First-principles data

Ta2V5 (I4/mmm) was studied in r2SCAN+D3(BJ)-ATM, where its formation energy equals 0.04 eV/atom.
Within DFT (LDA), MgRh5 (P-62m) is found to have a formation energy of -0.09 eV/atom.
monoclinic BaBiO3 (C2/m) was studied in SevenNet-0 (machine-learned potential), where its formation energy equals -1.87 eV/atom.
Within hybrid DFT (HSE06), O6P2Pb (C2/m) is found to have a formation energy of -1.85 eV/atom.